Simulation summary

Crystal; Symmetry; System; Theory; Result
Be3CdZn2Se6; P3m1, no. 156; -; PBEsol; low-frequency dielectric constant 9.2
HfAuCuZn; F-43m, no. 216; -; HSE06; E_form -0.33 eV/atom
CaPbC4N4S4; C2, no. 5; -; PBEsol; low-frequency dielectric constant 14.9
A15 V3Pt; -; +2.4% (001) biaxial strain; HSE06; lowest optical phonon frequency at Γ (imaginary shown as negative) 103.4 cm-1